First-principles data

Compound; Case; Functional; Remark; Bond length O-H [Å]; Bond length O-Si [Å]; Bond length O-Al (to the adsorbate) [Å]
α-cristobalite SiO2(101) with 4.9 Q³ silanols/nm²; "surface O atom (bonded to H and Si, and to Al of the adsorbate; 0.1 Å below the adsorbate-free surface's top heavy atom) beside the adsorbed product of the step O-H* + AlMe2(OiPr) → O-AlMe(OiPr)* + CH4, surface coverage 0.61 nm⁻²"; r2SCAN+rVV10; the product may have lower forms; 0.97; 1.69; 1.99